DFT results

According to r²SCAN, cubic Laves phase PrPt2 has an average QTAIM atomic volume of Pr of 18.6 Å³ and an average QTAIM atomic volume of Pt of 20.2 Å³.
At the r²SCAN level, triclinic Al2 B28 Sc1 (P1) shows an average QTAIM atomic volume of Sc of 10.2 Å³, an average QTAIM atomic volume of Al of 5.1 Å³ and an average QTAIM atomic volume of B of 8.0 Å³.
At the r²SCAN level, hexagonal Hf1 Ni2 Zn1 (P6_3/mmc) shows an average QTAIM atomic volume of Hf of 13.7 Å³, an average QTAIM atomic volume of Ni of 14.5 Å³ and an average QTAIM atomic volume of Zn of 13.3 Å³.
At the r²SCAN level, CaY5Zn4 (P4/mmm) shows an average QTAIM atomic volume of Ca of 20.0 Å³, an average QTAIM atomic volume of Y of 23.7 Å³ and an average QTAIM atomic volume of Zn of 29.4 Å³.